At the r²SCAN+rVV10 level, the (010) surface of monoclinic ordered Ga₁.₇₅Al₀.₂₅Se₅ [Cm] (remark: perhaps lowered by a distortion) shows a surface energy per unit area of 0.5 J m⁻².
According to r2SCAN, triclinic Ag₁₆Hg₈CoSi₇O₃₂ [P1] has a ρ of 7.43 g/cm³, an E_compound − E_competing phases of 82 meV per atom, an atomisation energy per atom of 3.92 eV/atom and a total density of states (TDOS) at E_F of 0.00 per eV per atom.